First-principles data

r2SCAN meta-GGA predicts that oxygen-site fluorine (F<sub>O</sub>) (site 8 of 9) in Al<sub>2</sub>O<sub>3</sub> (Pm) (substitution level 1/18) has a substitutional energy of 3.0 eV. DFT-LDA predicts that platinum-site gold (Au<sub>Pt</sub>) (site 1 of 3) in monoclinic Pt<sub>3</sub>Si (substitution level 1/24) (remark: doubtful: it includes the strain energy of another functional's geometry) has a substitutional energy of 1.0 eV. HSE06 hybrid DFT predicts that hafnium-site calcium (Ca<sub>Hf</sub>) in HfSi<sub>2</sub> (C2/c) (substitution level 1/10) has a substitutional energy of 1.7 eV. HSE06 hybrid DFT predicts that phosphorus-site arsenic (As<sub>P</sub>) in GaSrP (Pnma) (substitution level 1/8) (remark: doubtful: it includes the strain energy of another functional's geometry) has a substitutional energy of 0.0 eV. r2SCAN meta-GGA predicts that antimony-site selenium (Se<sub>Sb</sub>) (next to 4 Ga) in ordered Ga<sub>0.6</sub>Al<sub>0.4</sub>P<sub>0.6</sub>Sb<sub>0.4</sub> (R3m) (substitution level 1/8) has a substitutional energy of -0.2 eV. DFT (PBEsol) predicts that zinc-site gold (Au<sub>Zn</sub>) in SnZnCuAgTe<sub>4</sub> (I-4) (substitution level 1/5) has a substitutional energy of 0.8 eV. vdW-DF2 predicts that ruthenium-site iron (Fe<sub>Ru</sub>) in Cu<sub>2</sub>Co<sub>3</sub>RuTi<sub>6</sub> (P4mm) (substitution level 1/4) (remark: doubtful: it includes the strain energy of another functional's geometry) has a substitutional energy of 0.4 eV. SG4 predicts that gallium-site zinc (Zn<sub>Ga</sub>) (site 3 of 6) in Ga<sub>6</sub>PAs<sub>5</sub> (Pm) (substitution level 1/12) (remark: doubtful) has a substitutional energy of 0.7 eV. r2SCAN meta-GGA predicts that bromine-site tellurium (Te<sub>Br</sub>) (next to 2 Mg and 1 Ni) in NiMg<sub>2</sub>Br<sub>6</sub> (C2/m) (substitution level 1/18) (remark: doubtful: it includes the strain energy of another functional's geometry) has a substitutional energy of 2.8 eV. DFT-LDA predicts that selenium-site phosphorus (P<sub>Se</sub>) in Co<sub>3</sub>Se<sub>4</sub> (I4<sub>1</sub>/amd) (substitution level 1/16) (remark: doubtful: it includes the strain energy of another functional's geometry) has a substitutional energy of 0.2 eV. r2SCAN meta-GGA predicts that nickel-site tin (Sn<sub>Ni</sub>) in CsCl-type AlNi (substitution level 1/16) has a substitutional energy of 3.8 eV. HSE06 hybrid DFT predicts that carbon-site phosphorus (P<sub>C</sub>) in W<sub>2</sub>HfC<sub>2</sub> (R-3m) (substitution level 1/14) has a substitutional energy of 1.4 eV. r2SCAN meta-GGA gives titanium-site manganese (Mn<sub>Ti</sub>) in AlGaTi (I4<sub>1</sub>/amd) (substitution level 1/8) a substitutional energy of 1.0 eV. DFT (PBEsol) gives zinc-site antimony (Sb<sub>Zn</sub>) (site 1 of 2) in ordered Cd<sub>0.25</sub>Zn<sub>0.75</sub>S (P-4m2) (substitution level 1/12) a substitutional energy of 3.5 eV. MACE-MPA-0 (machine-learned potential) gives ruthenium-site copper (Cu<sub>Ru</sub>) in Ni<sub>3</sub>RuLa<sub>2</sub>Si<sub>4</sub> (P-4m2) (substitution level 1/4) a substitutional energy of 0.7 eV. r2SCAN meta-GGA predicts that strontium-site potassium (K<sub>Sr</sub>) in AgPdSr<sub>2</sub> (P4/mmm) (substitution level 1/16) has a substitutional energy of 1.0 eV. vdW-DF-C09 predicts that In substituting for Ga (site 2 of 2) in Sc5Ga3 (C2/m) (1 in 12) (remark: doubtful: it includes the strain energy of another functional's geometry) has a substitutional energy of 0.6 eV. r2SCAN-L predicts that palladium-site gallium (Ga<sub>Pd</sub>) in Pd<sub>2</sub>Ta (Immm) (substitution level 1/18) (remark: doubtful: it includes the strain energy of another functional's geometry) has a substitutional energy of 0.2 eV. r2SCAN meta-GGA gives aluminum-site silicon (Si<sub>Al</sub>) in Al<sub>2</sub>Ti<sub>5</sub>C<sub>3</sub> MAX phase (substitution level 1/8) a substitutional energy of -0.3 eV. r2SCAN meta-GGA predicts that substitutional niobium (Nb<sub>Au</sub>) in face-centered cubic Au (substitution level 1/27) (remark: doubtful) has a substitutional energy of 0.6 eV. DFT (PBEsol) gives palladium-site lutetium (Lu<sub>Pd</sub>) in δ-Al<sub>3</sub>Pd<sub>2</sub> (substitution level 1/12) a substitutional energy of 3.4 eV. optPBE-vdW gives palladium-site nickel (Ni<sub>Pd</sub>) in L21 InPd<sub>2</sub>Sc (substitution level 1/16) a substitutional energy of 0.8 eV. r2SCAN meta-GGA gives oxygen-site phosphorus (P<sub>O</sub>) in InRuBa<sub>2</sub>O<sub>6</sub> (Fm-3m) (substitution level 1/18) (remark: not the ground state) a substitutional energy of 6.0 eV. DFT (PBEsol) predicts that tellurium-site phosphorus (P<sub>Te</sub>) in RuZr<sub>6</sub>Te<sub>2</sub> (P31m) (substitution level 1/6) has a substitutional energy of -0.9 eV.